{"formula": "ordered Ga0.625Al0.375Se", "sg": "P3m1, No. 156", "case": "neutral missing selenium atom (site 6 of 8), 48 atoms per supercell, pure elements as reference", "xc": "MACE-MPA-0 (machine-learned potential)", "remark": "doubtful: it includes the strain energy of another functional's geometry", "energy of formation [eV]": 2.4}
{"formula": "beta-magnesium chloride", "sg": "P-3m1, No. 164", "case": "neutral lithium interstitial, 27-atom simulation cell, Mg-rich chemical potentials", "xc": "r2SCAN+rVV10", "remark": "doubtful: it includes the strain energy of another functional's geometry", "energy of formation [eV]": 2.0}
{"formula": "B2 RuAl", "sg": "Pm-3m", "case": "neutral Ru vacancy, 32-atom cell, Al-rich", "xc": "r²SCAN", "energy of formation [eV]": 0.2}
{"formula": "S7 Se1 Sn3 Ti1", "case": "neutral selenium-on-sulfur antisite (site 3 of 5) in a sheet, 36 atoms per supercell, pure elements as reference", "xc": "SCAN", "remark": "doubtful: it includes the strain energy of another functional's geometry", "energy of formation [eV]": 0.2}
{"formula": "Cr1 Li1 S1 Se1", "sg": "R3m, No. 160", "case": "neutral missing sulfur atom, 28 atoms per supercell, pure elements as reference", "xc": "RPBE", "remark": "doubtful: it includes the strain energy of another functional's geometry", "energy of formation [eV]": 2.8}
{"formula": "Ge1 Sb2 Se4", "sg": "R-3m, No. 166", "case": "neutral germanium-on-selenium antisite (next to 3 Ge and 3 Se), 28 atoms per supercell, pure elements as reference", "xc": "PBEsol", "energy of formation [eV]": 0.1}
{"formula": "Al2 Si2 Sr1", "sg": "P-3m1, No. 164", "case": "neutral strontium-on-aluminum antisite, 45 atoms per supercell, pure elements as reference", "xc": "PBE", "energy of formation [eV]": 1.8}
{"formula": "GaAlSb2", "sg": "R3m", "case": "neutral Ga-on-Sb antisite (next to 3 Al and 1 Ga), 28-atom cell, from the pure elements", "xc": "PBE+D3(BJ)", "remark": "doubtful: it includes the strain energy of another functional's geometry", "energy of formation [eV]": 1.8}
{"formula": "C1 N1 Nb1 Ti1", "sg": "P-1, No. 2", "case": "neutral missing titanium atom, 32 atoms per supercell, pure elements as reference", "xc": "r²SCAN", "energy of formation [eV]": 4.3}
{"formula": "ordered In0.75Al0.25N", "sg": "P3m1, No. 156", "case": "neutral missing indium atom (site 1 of 3), 32 atoms per supercell, pure elements as reference", "xc": "PW91", "remark": "doubtful: it includes the strain energy of another functional's geometry", "energy of formation [eV]": 6.0}
{"formula": "disilicon dinitride oxide (Si2N2O)", "sg": "Cmc2_1, No. 36", "case": "neutral missing oxygen atom, 40 atoms per supercell, pure elements as reference", "xc": "PBEsol", "remark": "doubtful: it includes the strain energy of another functional's geometry", "energy of formation [eV]": 5.4}
{"formula": "Mo3 N4 Ti1", "sg": "P-6m2, No. 187", "case": "neutral missing molybdenum atom (site 2 of 2), 32 atoms per supercell, pure elements as reference", "xc": "PW91", "remark": "doubtful: it includes the strain energy of another functional's geometry", "energy of formation [eV]": 1.0}